DFT results

The etch step (*Si)3SiF + H(g) → (*Si)2SiHF + *Si• (H• breaking the Si-Si back bond) on Si(111) capped by a monolayer of F, one on each topmost Si (cell area 1.15 nm²) was studied in r²SCAN+rVV10 (remark: the saddle may be that of another motion), where its ZPVE correction to the activation barrier from the adsorbed state equals 0.01 eV and its ZPE correction to the transition-state energy (vs. separated reactants) equals 0.04 eV.
Within r²SCAN+rVV10, the reaction Ga-O-H* + HfCl4 → Ga-O-HfCl3* + HCl (next cycle's ligand exchange; following O-H* + GaMe3 → O-GaMe2* + CH4 and then O-GaMe2* + H2O → O-GaMe(OH)* + CH4 and then O-GaMe(OH)* + H2O → O-Ga(OH)2* + CH4; the grafted Ga is bonded to one O and one OH of the surface) on low-cristobalite SiO₂(101) with 4.9 single silanol groups per square nanometre (surface supercell of 1.63 nm²) is found to have a difference in zero-point energy between the transition state and the adsorbed state of -0.10 eV, a ZPE correction to the transition state energy, referenced to the separated reactants of -0.08 eV, a change in the pre-reaction adsorption energy on including ZPE of 0.02 eV and a zero-point correction to ΔE_rxn, from the separated reactants to the separated products of -0.11 eV.